compound, space group, method, rigidity modulus [GPa], Young modulus [GPa]
hexagonal B4 Ba1 Rh6, P6/mmm, r²SCAN, 90, 233
tetragonal Ga1 Si1 Ta4, I422, r²SCAN, 132, 329
hexagonal gallium monotelluride, P63/mmc, r²SCAN+rVV10, 17, 42
BaY2PdO5, P4/mbm, r²SCAN, 69, 180
orthorhombic Pt1 Sc4 Te1, Pnma, r²SCAN, 39, 102
triclinic F2 O8 P2 Sr1 V2, P1, r²SCAN+U, 47, 116
rhombohedral Mn1 Mo1 V6, R-3m, r²SCAN, 74, 192
orthorhombic Ac2 Ge1 O5, Pnma, r²SCAN, 68, 175
orthorhombic La2 O5 Sn1, Pnma, r²SCAN, 59, 156
TiW2Re, Immm, r²SCAN, 132, 342
trigonal Ba1 Co2 O8 P2, P-3, r²SCAN+U, 21, 58
Hf3BN2, Cmcm, r²SCAN, 163.4, 403